Task: estimate the r²SCAN result for As_Y in bixbyite O3Y2 (on the 8a site with 6 O neighbours at a mean 2.28 Å) (remark: this charge state isn't settled).
Answer: shortest As–O separation, defect charge -4 2.18 Å and displacement of As from the lattice site in charge state -4 1.26 Å